Calculated properties

formula; symmetry; method; result
tetragonal AuPd3Zr2; P4mm, tetragonal; DFT-r2SCAN; "mean Bader effective charge Q_B of Zr 1.77 e; mean Bader effective charge Q_B of Pd -0.86 e; mean Bader effective charge Q_B of Au -0.96 e"
monoclinic AuCuK4Sb2; C2/m, monoclinic; r2SCAN+rVV10; "mean Bader effective charge Q_B of K 0.75 e; mean Bader effective charge Q_B of Cu -0.19 e; mean Bader effective charge Q_B of Au -0.76 e; mean Bader effective charge Q_B of Sb -1.02 e"
orthorhombic In2Y5Ge2; Cmce, orthorhombic; DFT-r2SCAN; "mean Bader effective charge Q_B of Y 1.54 e; mean Bader effective charge Q_B of In -1.75 e; mean Bader effective charge Q_B of Ge -2.10 e"
Tl2UO2(PO4)2; P-1; DFT-r2SCAN; "mean Bader effective charge Q_B of Tl 1.34 e; mean Bader effective charge Q_B of U 3.09 e; mean Bader effective charge Q_B of P 3.86 e; mean Bader effective charge Q_B of O -1.35 e"